Simulation summary

compound, system, method, remark, result
HfF4(100) with one added HfF4 unit, "ligand transfer F* + Al(CH3)3 → CH3* + AlF(CH3)2, which hands CH3 to the added Hf atom (originally bonded to 6 F), 1.52 nm² cell", ωB97M-V//r2SCAN+rVV10, r2SCAN+rVV10 missed its lab check on barriers; a lower path may exist, "activation energy from the adsorbed state 0.53 eV; transition state energy with respect to the separated reactants -0.87 eV; reverse barrier height referenced to the adsorbed products 0.87 eV; effective barrier including desorption, defined as the largest rise from any state to a later state 1.92 eV"
W(110) (clean surface), "reaction SiMe3(NEt2) → SiMe3* + NEt2* (SiMe3(NEt2) = (diethylamino)trimethylsilane), 1.13 nm² cell", r2SCAN+rVV10, -, atoms-in-molecules (AIM) charge of the reacting Si atom at the transition state 2.34 e; atoms-in-molecules (AIM) charge of the reacting N atom at the transition state -1.33 e
zinc-blende GaAs, Ni_Ga defect, r2SCAN, -, "net atomic charge of Ni from Bader analysis, defect charge state -1 0.34 e; net atomic charge of Ni from Bader analysis, defect charge state -2 0.16 e"
"amorphous mixed oxide of indium, gallium and zinc in the atomic proportions 3:1:1", "In atom (bonded to 5 O; 3.88 Å from the defect) at an O vacancy (charge +2; the missing O was bonded to 2 In and 1 Ga; nearest metals Ga at 1.9 Å, In at 2.2 Å, In at 2.2 Å, In at 3.4 Å and In at 3.8 Å)", r2SCAN, "such values missed their lab check, which had only other elements; a learned potential made the glass; includes a lasting rearrangement of the glass", ¹¹⁵In NQCC (C_Q) 228 MHz; asymmetry parameter η of the electric field gradient tensor 0.79